DFT results

When the silicon-lanthanum pair (Si$_\text{Al}$–La$_\text{Al}$) in sapphire (aluminum(III) oxide) is calculated with r²SCAN, the pair binding energy ((La$_\text{Al}$–Si$_\text{Al}$)[+3] from La$_\text{Al}$[+2] + Si$_\text{Al}$[+1], > 0 is attractive) is -0.48 eV, the pair binding energy ((La$_\text{Al}$–Si$_\text{Al}$)[+2] from La$_\text{Al}$[+1] + Si$_\text{Al}$[+1], > 0 is attractive) is -0.13 eV, the pair binding energy ((La$_\text{Al}$–Si$_\text{Al}$)[+1] from La$_\text{Al}$[0] + Si$_\text{Al}$[+1], > 0 is attractive) is 0.24 eV and the pair binding energy ((La$_\text{Al}$–Si$_\text{Al}$)[−1] from La$_\text{Al}$[0] + Si$_\text{Al}$[−1], > 0 is attractive) is 0.49 eV.

When the strontium-lanthanum pair (Sr$_\text{Zr}$–La$_\text{Zr}$) in m-zirconium(IV) oxide is calculated with r²SCAN, the pair binding energy ((La$_\text{Zr}$–Sr$_\text{Zr}$)[−3] from La$_\text{Zr}$[−1] + Sr$_\text{Zr}$[−2], > 0 is attractive) is -0.18 eV.

We ran HSE on the sulfur-indium pair (S$_\text{O}$–In$_\text{Hf}$) in monoclinic hafnium(IV) oxide (remark: a level of In_Hf–S_O may be missing) and found that its pair binding energy ((In$_\text{Hf}$–S$_\text{O}$)[+3] from In$_\text{Hf}$[−1] + S$_\text{O}$[+4], > 0 is attractive) is 1.74 eV, its pair binding energy ((In$_\text{Hf}$–S$_\text{O}$)[+1] from In$_\text{Hf}$[−1] + S$_\text{O}$[+2], > 0 is attractive) is 1.01 eV and its pair binding energy ((In$_\text{Hf}$–S$_\text{O}$)[−1] from In$_\text{Hf}$[−1] + S$_\text{O}$[0], > 0 is attractive) is 0.69 eV.

We ran HSE on Ti on Si's site next to interstitial N in 4H-SiC [P63mc] (remark: Ti_Si–N_i can rearrange into a lower defect; N_i can rearrange into a lower defect) and found that its pair binding energy (Fermi level at the valence band maximum, > 0 is attractive) is 0.90 eV, its pair binding energy (Fermi level in the middle of the gap, > 0 is attractive) is 1.16 eV, its pair binding energy (Fermi level at the conduction band minimum, > 0 is attractive) is 1.51 eV and its pair binding energy (neutral defects, > 0 is attractive) is 1.01 eV.

When the phosphorus-arsenic pair (P$_\text{Si}$–As$_\text{Si}$) in alpha-quartz silicon(IV) oxide is calculated with PBE0 (remark: the host may rearrange around As_Si–P_Si(0)), the pair binding energy ((As$_\text{Si}$–P$_\text{Si}$)[0] from As$_\text{Si}$[−1] + P$_\text{Si}$[+1], > 0 is attractive) is 1.95 eV.

We ran PBE0 on the silicon-scandium pair (Si$_\text{Al}$–Sc$_\text{Al}$) in wurtzite aluminium nitride and found that its pair binding energy ((Sc$_\text{Al}$–Si$_\text{Al}$)[+1] from Sc$_\text{Al}$[0] + Si$_\text{Al}$[+1], > 0 is attractive) is 0.09 eV and its pair binding energy ((Sc$_\text{Al}$–Si$_\text{Al}$)[−1] from Sc$_\text{Al}$[0] + Si$_\text{Al}$[−1], > 0 is attractive) is 0.73 eV.

We ran HSE on the fluorine-gallium pair (F$_\text{i}$–Ga$_\text{Si}$) in zinc-blende Si$_{0.5}$Ge$_{0.5}$ [F$\bar{4}$3m] (chemically ordered alloy) (remark: Ga_Si–F_i can rearrange into a lower defect; F_i can rearrange into a lower defect) and found that its pair binding energy ((Ga$_\text{Si}$–F$_\text{i}$)[−2] from Ga$_\text{Si}$[−1] + F$_\text{i}$[−1], > 0 is attractive) is -0.36 eV.

When the yttrium-magnesium pair (Y$_\text{Hf}$–Mg$_\text{Hf}$) in monoclinic ordered Hf$_{0.5}$Zr$_{0.5}$O$_{2}$ [Pc] (chemically ordered alloy) is calculated with HSE (remark: the host may rearrange around Mg_Hf–Y_Hf(+1); Mg_Hf–Y_Hf can rearrange into a lower defect; the host may rearrange around Mg_Hf(+1); a lower state of Mg_Hf(+1) may be missing; the host may rearrange around Y_Hf(+1)), the pair binding energy (Fermi level at the host's own trapped hole's level, > 0 is attractive) is 0.95 eV.

When the fluorine-vacancy pair (F$_\text{i}$–v$_\text{Ga}$) in wurtzite gallium mononitride is calculated with HSE (remark: v_Ga–F_i(0) can rearrange into a lower defect; v_Ga–F_i can rearrange into a lower defect; F_i can rearrange into a lower defect), the pair binding energy ((v$_\text{Ga}$–F$_\text{i}$)[0] from v$_\text{Ga}$[+1] + F$_\text{i}$[−1], > 0 is attractive) is 2.93 eV.

We ran r²SCAN on the fluorine-aluminum pair (F$_\text{i}$–Al$_\text{Zn}$) in monoclinic InGaZnO$_{4}$ (indium gallium zinc oxide) [P2/m] (chemically ordered alloy) (remark: the host may rearrange around Al_Zn–F_i(+1); F_i can rearrange into a lower defect) and found that its pair binding energy ((Al$_\text{Zn}$–F$_\text{i}$)[+1] from Al$_\text{Zn}$[+1] + F$_\text{i}$[0], > 0 is attractive) is 0.38 eV.